Simulation summary

We ran PBEsol+DMFT on a (10-10) slab of CrHfP in P-62m (11.4 Å film) and found that its largest lasting magnetic moment of any d shell in the paramagnetic regime is 2.328 μB and its largest instantaneous d-electron local moment is 2.918 μB.
We ran PBEsol+DMFT on In substituting for Fe in Fe in I4/mmm (1 in 36) and found that its largest lasting magnetic moment of any d shell in the paramagnetic regime is 0.936 μB and its largest instantaneous d-electron local moment is 2.032 μB.
When a slab model of the (0001) surface of Fe6MgGe4 (about 13 Å thick (on the ordered crystal's own axes), with Si for the outermost Ge) is calculated with PBEsol+DMFT, the largest lasting magnetic moment of any d shell in the paramagnetic regime is 1.607 μB, the largest instantaneous d-electron local moment is 2.248 μB and the mass enhancement factor is 3.420.
We ran PBEsol+DMFT on AlFeCrHf in F-43m and found that its largest lasting magnetic moment of any d shell in the paramagnetic regime is 2.709 μB and its largest instantaneous d-electron local moment is 3.090 μB.
We ran PBEsol+DMFT on Au2Ni7 in P-31m and found that its largest lasting magnetic moment of any d shell in the paramagnetic regime is 0.404 μB and its largest instantaneous d-electron local moment is 1.036 μB.
When Al10CuCoW4 in P4/mmm is calculated with PBEsol+DMFT, the largest lasting magnetic moment of any d shell in the paramagnetic regime is 1.102 μB and the largest instantaneous d-electron local moment is 1.647 μB.
When a Ti_Ag (q = 0) center (site 2 of 2) in TiAg2K2Se4 in C222 (36-atom cell) is calculated with PBEsol+DMFT, the largest lasting magnetic moment of any d shell in the paramagnetic regime is 0.749 μB and the largest instantaneous d-electron local moment is 1.583 μB.
We ran PBEsol+DMFT on a V_F (q = 0) center in SnMn2F6 in P-31m (27-atom cell) and found that its largest lasting magnetic moment of any d shell in the paramagnetic regime is 4.916 μB and its largest instantaneous d-electron local moment is 4.925 μB.
When Mn substituting for Pt in B20 PtAl in P213 (6.25% Mn) is calculated with PBEsol+DMFT, the largest lasting magnetic moment of any d shell in the paramagnetic regime is 3.315 μB and the largest instantaneous d-electron local moment is 3.479 μB.
We ran PBEsol+DMFT on a Fe_Ni center in half-Heusler BiNiZr (1 in 8) and found that its largest lasting magnetic moment of any d shell in the paramagnetic regime is 0.151 μB and its largest instantaneous d-electron local moment is 1.722 μB.
When the (100) surface of LaVO3 in Pnma (5.5 Å film) is calculated with PBEsol+DMFT (remark: not the ground state), the largest lasting magnetic moment of any d shell in the paramagnetic regime is 1.824 μB and the largest instantaneous d-electron local moment is 2.111 μB.
We ran PBEsol+DMFT on 1T-NbS2 in P-3m1 and found that its largest lasting magnetic moment of any d shell in the paramagnetic regime is 0.163 μB, its largest instantaneous d-electron local moment is 1.674 μB and its mass enhancement factor is 1.121.
We ran PBEsol+DMFT on In3Ga2NiLu3 in P-62m and found that its largest lasting magnetic moment of any d shell in the paramagnetic regime is 0.028 μB, its largest instantaneous d-electron local moment is 0.990 μB and its mass enhancement factor is 1.033.
When a v_S (q = 0) center (site 4 of 4) in SnVW2S8 in Imm2 (24-atom cell) is calculated with PBEsol+DMFT, the largest lasting magnetic moment of any d shell in the paramagnetic regime is 1.014 μB and the largest instantaneous d-electron local moment is 1.966 μB.
When the (101) surface of NbRh in P4/mmm (11.4 Å film) is calculated with PBEsol+DMFT, the largest lasting magnetic moment of any d shell in the paramagnetic regime is 0.170 μB, the largest instantaneous d-electron local moment is 1.769 μB and the mass enhancement factor is 1.142.
We ran PBEsol+DMFT on Al3PtCo2 in P4/mmm and found that its largest lasting magnetic moment of any d shell in the paramagnetic regime is 0.120 μB, its largest instantaneous d-electron local moment is 1.317 μB and its mass enhancement factor is 1.271.
When a W_Ta center in RhTa in P21/m (1 in 16) is calculated with PBEsol+DMFT, the largest lasting magnetic moment of any d shell in the paramagnetic regime is 0.055 μB and the largest instantaneous d-electron local moment is 1.263 μB.
When Ni3Cs2S4 in Fmmm is calculated with PBEsol+DMFT, the largest lasting magnetic moment of any d shell in the paramagnetic regime is 0.024 μB and the largest instantaneous d-electron local moment is 0.958 μB.
When a Zn_Ge center in Co5Ge3 in P63/mcm (1 in 12) is calculated with PBEsol+DMFT, the largest lasting magnetic moment of any d shell in the paramagnetic regime is 0.680 μB and the largest instantaneous d-electron local moment is 1.528 μB.
When AlPt9Nb2 in P4/mmm is calculated with PBEsol+DMFT, the largest lasting magnetic moment of any d shell in the paramagnetic regime is 0.203 μB and the largest instantaneous d-electron local moment is 1.706 μB.
We ran PBEsol+DMFT on a 2D sheet of InRuI6 in C2 (1 layer) and found that its largest lasting magnetic moment of any d shell in the paramagnetic regime is 0.909 μB and its largest instantaneous d-electron local moment is 1.526 μB.
We ran PBEsol+DMFT on GaCoFeTi in F-43m and found that its largest lasting magnetic moment of any d shell in the paramagnetic regime is 0.100 μB, its largest instantaneous d-electron local moment is 1.665 μB and its mass enhancement factor is 1.419.
When the (10-10) surface of MnFeAs in P-62m (10.7 Å film) is calculated with PBEsol+DMFT, the largest lasting magnetic moment of any d shell in the paramagnetic regime is 3.579 μB and the largest instantaneous d-electron local moment is 3.716 μB.
We ran PBEsol+DMFT on a slab model of the (001) surface of InTi (about 10 Å thick ({10-10} on the underlying hexagonal axes), with Cd for the outermost In) and found that its largest lasting magnetic moment of any d shell in the paramagnetic regime is 0.930 μB, its largest instantaneous d-electron local moment is 1.899 μB and its mass enhancement factor is 1.686.
We ran PBEsol+DMFT on MoNbS3Se in P1 and found that its largest lasting magnetic moment of any d shell in the paramagnetic regime is 0.145 μB, its largest instantaneous d-electron local moment is 1.753 μB and its mass enhancement factor is 1.111.
When vanadium on the tin site in thoreaulite (SnTa2O6) (1 in 4) is calculated with PBEsol+DMFT, the largest lasting magnetic moment of any d shell in the paramagnetic regime is 2.918 μB and the largest instantaneous d-electron local moment is 2.995 μB.
When an In_Ge center in Co2Mg2Ge in P4/mbm (25% In) is calculated with PBEsol+DMFT, the largest lasting magnetic moment of any d shell in the paramagnetic regime is 0.208 μB and the largest instantaneous d-electron local moment is 1.357 μB.
When IrNb8 in Fmmm is calculated with PBEsol+DMFT, the largest lasting magnetic moment of any d shell in the paramagnetic regime is 0.103 μB, the largest instantaneous d-electron local moment is 1.733 μB and the mass enhancement factor is 1.099.
When an In_Zn center in Zn2Ni6N in P4/mmm (1 in 8) is calculated with PBEsol+DMFT, the largest lasting magnetic moment of any d shell in the paramagnetic regime is 0.229 μB and the largest instantaneous d-electron local moment is 1.026 μB.
We ran PBEsol+DMFT on a (10-10) film of VIrGa (about 12 Å thick (on the ordered crystal's own axes)) and found that its largest lasting magnetic moment of any d shell in the paramagnetic regime is 0.820 μB, its largest instantaneous d-electron local moment is 2.087 μB and its mass enhancement factor is 1.430.
When MgCr6P4 in P-6m2 is calculated with PBEsol+DMFT, the largest lasting magnetic moment of any d shell in the paramagnetic regime is 0.663 μB and the largest instantaneous d-electron local moment is 2.037 μB.
When a (100) slab of VCdO3 in Pnma (7.1 Å film) is calculated with PBEsol+DMFT, the largest lasting magnetic moment of any d shell in the paramagnetic regime is 0.985 μB and the largest instantaneous d-electron local moment is 1.575 μB.